{"compound": "interfacial O-vacancy–NH complex at the orthorhombic HfO₂(100)/amorphous SiO₂ interface", "system": "located 0.7 Å inside the orthorhombic HfO₂ layer from interface 1", "method": "hybrid DFT (HSE06)", "remark": "one site in one model; shallow levels aren't counted; the passivant doesn't stay bonded at the defect; includes a wider rearrangement of the stack; a more oxidized form may be more stable; its depth differs with its charge", "stable charge state (E_F at VBM of orthorhombic HfO₂) [e]": 6, "favoured charge state with the Fermi level at the conduction band edge of orthorhombic HfO₂ [e]": 0.00}
{"compound": "the reaction OC(O)CFO* → CFO* + CO2* on Ir(100)", "method": "harmonic transition-state theory on r2SCAN+rVV10//rev-vdW-DF2", "remark": "the same calculation in rev-vdW-DF2 missed its lab check on barriers", "log10(k_1/s⁻¹), forward step, T = 200 °C": 6.9, "log10(k_1/s⁻¹), forward step, T = 300 °C": 7.8, "log10(k_1/s⁻¹), forward step, T = 400 °C": 8.5, "lg(k_rev/s⁻¹) at 300 °C, site-normalised, unit coverages": -1.4}
{"compound": "RuCl₂(CO)₃* → RuCl₂(CO)₂* + CO* on Ru(0001) precovered with 7.9 O atoms/nm²", "system": "surface cell area 1.02 nm²", "method": "harmonic transition-state theory on r2SCAN+rVV10//rev-vdW-DF2", "remark": "the same calculation in rev-vdW-DF2 missed its lab check on clean surfaces' barriers; may be too fast, as any rise to the separated fragments isn't counted", "log10(k_1/s⁻¹), forward step, T = 200 °C": 7.2, "log10(k_1/s⁻¹), forward step, T = 300 °C": 8.2, "log10(k_1/s⁻¹), forward step, T = 400 °C": 8.8, "log10 of the probability of reaction per impinging gas molecule at 300 °C, provided the layer does not block it": 0.0}
{"compound": "monoclinic HfO2", "space_group": "P21/c", "system": "Al on Hf's site next to La on Hf's site, charge -1, spin 1/2, about C1 symmetry, nucleus: O with 3 Hf at 2.05 to 2.12 Å, 4.76 Å from the atom with the most spin", "method": "hybrid DFT (HSE06)", "remark": "this charge is never the stable one", "principal component of A(¹⁷O) with the smallest absolute value [MHz]": -1.60, "principal component of A(¹⁷O) with the second-largest magnitude [MHz]": -1.73, "largest-magnitude principal value of the ¹⁷O hyperfine tensor [MHz]": -11.5, "core correction A_1c to the ¹⁷O Fermi-contact hyperfine coupling [MHz]": 2.53}
{"compound": "exchange reaction TaHI₄(g) + SiH₄(g) → TaH₂I₃(g) + SiH₃I(g)", "method": "ωB97X-D3(BJ)", "distance between the newly bonded Ta and H atoms in the first product [Å]": 1.74, "MBO of the newly formed Ta–H bond in product 1": 0.97, "Hirshfeld charge of Ta in the first product [e]": 0.38, "r_Si–I (new bond in product 2) [Å]": 2.42, "Mayer's bond order for the new silicon-iodine bond in the second-listed product": 1.14, "Hirshfeld partial charge q(Si) in the second product [e]": 0.28}
{"compound": "gaseous VHEt3", "system": "name: triethylhydridovanadium", "method": "binary-encounter-Bethe (BEB) theory on Hartree-Fock orbitals with an ωB97M-V threshold", "remark": "not checked against measurements", "electron-impact ionisation rate coefficient for Maxwellian electrons at kT = 2 eV [m³/s]": 5.4e-16, "electron-impact ionisation rate coefficient for Maxwellian electrons at kT = 3 eV [m³/s]": 4.1e-15, "electron-impact ionisation rate coefficient for Maxwellian electrons at kT = 5 eV [m³/s]": 2.6e-14, "electron-impact ionisation rate coefficient for Maxwellian electrons at kT = 10 eV [m³/s]": 1.4e-13}
{"compound": "3C-silicon carbide", "system": "Rh substitutional on Si, 3C polytype, charge -1, spin 1, about Cs symmetry, nucleus: C with 3 Si at 1.84 to 1.87 Å and 1 Rh at 2.02 Å, 2.02 Å from the atom with the most spin, the lower in isotropic coupling's size of 2 such", "method": "PBEsol on HSE06 geometries", "remark": "the ground state is unsure", "isotropic ¹³C hyperfine coupling constant [MHz]": -0.03, "¹³C anisotropic hyperfine parameter b (A∥ = a + 2b) [MHz]": 3.15, "Voronoi spin population of the atom [electrons]": 0.082}
{"compound": "AlH(CH₃)* dissociation to AlH* + CH₃* on Ni₂Al₃(101̄1)-Al", "method": "rev-vdW-DF2", "Al-C bond length in the transition state (breaking bond) [Å]": 2.46, "ν_imag of the transition state (magnitude, slab frozen) [1/cm]": 26, "q_ads(TS), net Bader charge [e]": -0.61, "ZPE correction to E_a,fwd [eV]": -0.03}
{"compound": "In on Si's site near the interface of pseudomorphic Si0.75Ge0.25 on Si(001)", "system": "z = 3.4 Å into Si, with z = 0 at interface 1", "method": "HISS", "remark": "one site in one model; shallow levels aren't counted", "sole stable charge state within the Si₀.₇₅Ge₀.₂₅ band gap [e]": -1}
{"compound": "rupture of the Si–N linkage upon HF₂⁻ attack on SiF₃–NHSiF₃ (a molecular model of silicon nitride) in aqueous media", "system": "3 additional explicit H₂O, etchant at 1 mol L⁻¹, associative reaction path", "method": "ωB97M-V/C-PCM//B3LYP-D4", "remark": "this method missed its lab check", "free energy of the pre-reaction complex with respect to the isolated reactants at 25 °C [kJ mol⁻¹]": 20.6, "Gibbs free energy of the first transition state (Si-O bond formation) relative to the separated reactants at 25 °C [kJ mol⁻¹]": 22.8, "free energy of intermediate 1 (adduct) at 25 °C with respect to the separated reactants [kJ mol⁻¹]": -20.5, "ΔG of the second intermediate vs. separated reactants (adduct, 25 °C) [kJ mol⁻¹]": -26.8, "free energy of TS3 with respect to the isolated reactants at 25 °C for Si–F bond formation with 2 hydrogen transfers [kJ mol⁻¹]": 11.4, "G(INT3, adduct) − G(separated reactants) at 25 °C [kJ mol⁻¹]": -22.8}
{"compound": "Al₃Hf", "space_group": "I4/mmm", "system": "free-standing (112) slab, 1.88 nm thick,, D022-type, 8 atomic planes", "method": "DFT (r2SCAN)", "remark": "not checked against measurements", "energy per atom relative to the bulk crystal at 0 K [eV atom⁻¹]": 0.185, "excess energy per unit nominal surface area at 0 K [J m⁻²]": 1.64}
{"compound": "Ta₂O₅ (amorphous, 4.7 surface OH per nm²)", "system": "O atom (in C6H17HfN2O; bonded to H and Hf; accepting 2 H bonds from O) of the adsorbed product of the step O-Hf(NEtMe)3* + H2O → O-Hf(NEtMe)2(OH)* + HNEtMe (earlier: Hf(NEtMe)4 binds at O-H and loses NEtMe as HNEtMe), coverage = 0.79/nm2", "method": "r2SCAN on r2SCAN+rVV10 geometries", "remark": "one small patch, and a learned potential made the glass; the surface is metastable, as it has a lower form; the product may have lower forms", "net Bader charge of the oxygen atom in the ground state [e]": -1.29, "final-state Bader charge of O, including the core-hole charge [e]": -0.84, "Bader electrons gained by the adsorbate upon core-hole creation (overestimates the charge transfer)": 0.15}
{"compound": "rutile SnO2", "space_group": "P42/mnm", "system": "Ni on Sn's site, charge -2, spin 1, about D2h symmetry, nucleus: Sn with 6 O at 1.99 to 2.09 Å, 3.67 Å from the atom with the most spin, mean of 4 alike", "method": "DD-PBE0 on HSE06 geometries", "remark": "the isotropic part lacks core polarization", "isotropic ¹¹⁹Sn hyperfine coupling constant A_iso [MHz]": -22.8, "anisotropic ¹¹⁹Sn hyperfine coupling constant b (A∥ = a + 2b) [MHz]": -1.40}
{"compound": "α-quartz GeO2", "space_group": "P3121", "system": "Al on Ge's site, charge 0, spin 1/2, about C1 symmetry, nucleus: Ge with 4 O at 1.71 to 1.75 Å, 3.48 Å from the atom with the most spin", "method": "DD-PBE0 on HSE06 geometries", "remark": "HSE06, which gave the structure, may spread the hole too far; the isotropic part lacks core polarization", "a_iso(⁷³Ge) [MHz]": 0.59, "b(⁷³Ge) (hyperfine tensor with A∥ = a + 2b) [MHz]": -0.06}
{"compound": "O vacancy capturing one H in amorphous In-Y-O (In:Y = 5:1)", "system": "per-site values, averaged", "method": "HSE06 (relaxed in HSE06)", "remark": "a learned potential made the glass; not checked against measurements; leaves out levels buried in the valence band, so may be too shallow; some of its traps are shallow in r2SCAN, and may ionise in a larger cell", "E_d − E_C (filled KS defect level), q = -1 [eV]": -0.70}
{"compound": "O vacancy capturing one H in amorphous In-Si-O (In:Si = 5:1)", "system": "site average, E_F at the conduction-band edge, referenced to ½O₂ and ½H₂", "method": "DFT (r2SCAN)", "remark": "a learned potential made the glass; not checked against measurements", "formation energy at charge +1 [eV]": 2.98}
{"compound": "non-crystalline In–Ga–Zn oxide with [In]:[Ga]:[Zn] = 5:1:6", "system": "Zn atom (neighbours O at 1.84, 1.87 and 1.93 Å; nearest metal Zn at 3.01 Å; 2.29 Å from the defect) at an O vacancy (charge +2; the missing O was bonded to 4 Zn; nearest metals Zn at 2.0 Å, Zn at 2.1 Å, Zn at 2.1 Å, Zn at 2.3 Å and Ga at 3.3 Å)", "method": "DFT (r2SCAN)", "remark": "such values missed their lab check; a learned potential made the glass", "⁶⁷Zn quadrupolar coupling constant C_Q [MHz]": 54.0, "asymmetry parameter η of the electric field gradient tensor": 0.55}
{"compound": "orthorhombic Hf0.5Zr0.5O2(100) on amorphous SiO2", "system": "Hf atom (bonded to 6 O at 1.92 to 2.71 Å and 1 Si at 2.60 Å; 2.2 Å from the defect's centre; 1.2 Å into the orthorhombic Hf0.5Zr0.5O2 from the interface) at an O vacancy (charge -2; 0.4 Å into the orthorhombic Hf0.5Zr0.5O2 from the interface) in a stack", "method": "PBEsol ΔSCF on HSE06 geometries", "remark": "atoms' shifts narrowly missed their lab check; one small model of the interface; the alloy is an ordered stand-in; the frozen core made Hf's shifts 21% too large in test molecules", "E_B(Hf 4f, with defect) − E_B(Hf 4f, same atom without defect) [eV]": -1.49, "initial-state part of the defect-induced Hf 4f BE shift (same atom, with vs. without the defect) [eV]": -1.06, "contribution of final-state screening to the hafnium 4f XPS shift compared with the same atom without the defect [eV]": -0.43}
{"compound": "near-interface Si dangling-bond defect in Si₂N₂O/Si(001) (three Si neighbors) after substitution of P for the undercoordinated atom", "system": "z = 1.0 Å into Si, with z = 0 at interface 2", "method": "hybrid DFT (HSE06)", "remark": "one site in one model; shallow levels aren't counted", "single stable charge state over the full range of E_F in the Si gap [e]": 0.00}
{"compound": "wurtzite-phase AlN in which 25% of the cations are replaced by magnesium and 25% by hafnium, with the substituents filling neighboring basal cation layers one by one", "system": "fully relaxed Al₂₄Mg₁₂Hf₁₂N₄₈ supercell", "method": "DFT (PBEsol)", "ε_⊥^S (static, E ⊥ c)": 10.01, "κ_33 (static, fixed strain)": 11.17}
{"compound": "InGaZnO₄ quenched into the amorphous state at 3 K ps⁻¹", "system": "O atom (bonded to 2 In and 1 Ga at 1.81 to 2.10 Å), defect-free, melt-quenched sample 6", "method": "HSE06 on r2SCAN geometries", "remark": "such values missed their lab check; a learned potential made the glass", "¹⁷O C_Q [MHz]": 6.17}
{"compound": "amorphous oxide of Ga and Zn in the atomic ratio 1:2", "system": "O vacancy holding one H (charge 0; as H on metal; the missing O was bonded to 2 Ga and 1 Zn; nearest metals Ga at 1.7 Å, Ga at 2.0 Å, Zn at 2.1 Å, Zn at 2.5 Å and Zn at 3.4 Å)", "method": "HSE06 on r2SCAN geometries", "remark": "not checked against measurements; a learned potential made the glass; this form is never the stable one in HSE06", "second-moment width √M_2 of the full In, Ga and H ESR hyperfine envelope [mT]": 89.5, "standard deviation σ of the entire In, Ga and H hyperfine pattern in ESR after removing the nucleus with the largest contribution [mT]": 12.1, "spin participation ratio (as a fraction of a cell of about 160 atoms)": 0.041}
{"compound": "P diffusion along the coincidence interface of Ir(111) with O-terminated α-quartz SiO2(0001)", "system": "matched at 13:4 surface cells, rotated by 13.9°, SiO2 strained by -0.4% and -0.4%", "method": "RPBE", "remark": "the same calculation in r2SCAN missed its lab check; an idealized interface; metastable, as the host can rebuild around the defect", "segregation energy relative to the most stable site in bulk Ir (negative = favourable) [eV]": -3.41}
{"compound": "BCl₃ on the bare ZrN(100) surface", "system": "molecular adsorption, coverage 0.73 nm⁻²", "method": "rev-vdW-DF2", "shortest adsorbate–surface Cl–Zr distance [Å]": 2.62}